At the r2SCAN level, trigonal Co2 Fe1 Si6 in #164 shows a magnetic moment of 0.00 μB/atom.